| compound | system | method | remark | log10(k_rev/s⁻¹) at 300 °C, per site at unit coverages |
|---|---|---|---|---|
| Mo(CO)(NO)* → Mo(NO)* + CO* on Mo(321) | - | harmonic transition-state theory on RPBE//rev-vdW-DF2 | a ligand is bound by another atom than usual; a lower path, on which other bonds change too, may exist | 8.4 |
| the reaction SiCl* → Cl* + Si* on Si-terminated tetragonal MoSi2(112) precovered with 4.8 Si per nm² | 1.24 nm² cell | harmonic transition-state theory on RPBE//rev-vdW-DF2 | an adsorbed state may be short-lived; the barrier may be far too high, as the path may not begin at the reactant's lowest pose; the surface itself rearranges; a lower path, on which other bonds change too, may exist | 1.5 |